wurtzite AlN with Zn on 8.33% of the cation sites and Ge on 8.33% of the cation sites, stress-free, one quasi-random Al40Zn4Ge4N48 cell; LDA (remark: the same calculation in HSE06 missed its lab check); calculated band-gap energy (counting any defect levels): 2.89 eV
the reaction CCH2CH2C* → CCH2CHC* + H* on Ir(111); rev-vdW-DF2; length of the breaking C-H bond in the transition state: 1.63 Å; TS imaginary mode frequency with a frozen slab (absolute value): 754 1/cm; net adsorbate charge at the transition state from Bader analysis: -0.52 e; zero-point energy contribution to the forward activation barrier: -0.15 eV
hydroxylated monoclinic ZrO2(-111), with 4.5 bridging OH per nm², reaction O-[C3H9Si]* + HfCl4 → O-HfCl3* + [C3H9Si]Cl at a full inhibitor layer of (dimethylamino)trimethylsilane (bound by SiMe3(NMe2) + H* → SiC3H9* + C2H7N; 3.0 per nm²), 1.33 nm² cell; rev-vdW-DF2//r²SCAN+rVV10 (remark: not checked against measurements; the top may be a constrained point on the way into the layer); ΔETS (vs. separated reactants): 0.68 eV
F at the symmetric Σ17 [001] tilt grain boundary with (530) boundary plane in bcc Mo, solute coverage of one atom per 0.87 nm²; PBEsol (remark: only its sign in r2SCAN was checked against measurements); Rice-Wang change in work of separation per solute atom, solute at its most stable site on either fracture surface (negative if embrittling): -3.39 eV